First-principles data

GGA-PBEsol run on half-Heusler LiAlGe finished: Voigt-Reuss-Hill Poisson ratio ν_VRH = 0.163, longitudinal sound speed in the polycrystalline material = 6.226 km s⁻¹, polycrystalline transverse sound velocity = 3.953 km s⁻¹, Debye temperature ΘD from the average sound velocity = 497.4 K
rVV10 run on Rb₃VSe₄ in I-43m, #217 finished: formation energy = -1.04 eV/atom
r²SCAN+D3(BJ) run on Sr₄Cl₃FAt₄ in I-42m, #121 (remark: without LO-TO splitting) finished: highest optical phonon frequency at Γ = 236 cm⁻¹
DD-RSH-CAM run on Mg₃ZnO₄ in P4/nmm, #129, (001) plane strained biaxially by -2.25%, remaining dimensions unchanged finished: theoretical Eg^dir = 7.403 eV